Simulation summary

- chalcopyrite MgSiP2 [I-42d], In substituting for Mg, 1 in 10: PET-OMat-S (machine-learned potential) substitution energy 1.1 eV